## zinc-blende SiGe, ε$_{biax}$ = -2.4% in the (001) plane
PBEsol results
total energy per atom referenced to zero strain: 12.25 meV/atom
average in-plane normal stress (+ tensile, − compressive): -3.912 GPa

## alpha-quartz silica (space group No. 152), +1% biaxial strain in (0001), no Poisson relaxation
PBE results
total energy per atom referenced to zero strain: 0.547 meV/atom
average in-plane normal stress (+ tensile, − compressive): 0.812 GPa

## zinc-blende GaSb (space group F-43m), -2% uniaxial strain along [001]
PBE results
total energy per atom referenced to zero strain: 1.889 meV/atom
uniaxial stress (tension positive): -1.007 GPa

## Ge$_{2}$SiC (space group No. 115), ε$_{biax}$ = +3% in the (001) plane
PET-OMat-S (machine-learned potential) results
total energy per atom referenced to zero strain: 16.15 meV/atom
average in-plane normal stress (+ tensile, − compressive): 5.178 GPa